Calculated properties

Q: What does HISS give for interstitial H near the SiO$_{2}$/Si$_{0.75}$Ge$_{0.25}$(110) interface, with the Si$_{0.75}$Ge$_{0.25}$ strained to Si (8.5-Å depth in Si$_{0.75}$Ge$_{0.25}$ relative to interface 2, 2 Si first neighbours at q = +1 versus 1 at q = -1) (remark: one site in one model; the same calculation in HSE06 missed its lab check)?
A: The Fermi level position above the Si$_{0.75}$Ge$_{0.25}$ VBM where the stable charge state changes between +1 and -1 is 0.73 eV.